{"compound": "Ti6Ni7Ga16", "space_group": "Fm-3m", "system": "(100) surface, no spin", "method": "r2SCAN+rVV10", "surface formation energy [J/m^2]": 1.77}